Calculated properties

According to LDA, trigonal GaIn₂PSb₂ [P3m1] (remark: doubtful) has a GH of 28.02 GPa, a VRH Young's modulus of 71.91 GPa, a c11 of 95.87 GPa, a c12 of 37.40 GPa, a c13 of 30.76 GPa and a c33 of 108.3 GPa.